formula, space group, method, result
AcPd2Bi2, P21/m, r²SCAN+rVV10, crystallographic density D_x 11.26 g/cm3; energy above the convex hull of competing phases -15 meV per atom; energy of cohesion 4.32 eV atom⁻¹; D(E_F) 0.43 per eV per atom
monoclinic NaCo2(SeO4)2(OH)·H2O, No. 8, r²SCAN+U, "largest d_33 over all crystal orientations 5.14 pC/N; maximum longitudinal piezoelectric stress coefficient 0.61 C/m²; max. clamped-film piezoelectric constant e31,f 0.22 C/m²; hydrostatic piezoelectric coefficient d_h 4.4 pC/N; maximum shear-mode piezoelectric charge coefficient 5.6 pC/N"
La3GaO6, Cmc21, r2SCAN, hydrostatic piezoelectric coefficient d_h 1.94 pC/N; minimum principal converse piezoelectric coefficient d with the field along the polar axis -0.9 pC/N; maximum shear-mode piezoelectric charge coefficient 4.9 pC/N; highest piezoelectric coupling k² for thickness-shear vibration 0.6 %
orthorhombic La3Mg2Ga9, No. 71, r2SCAN, mean atomic volume 21.0 Å^3/atom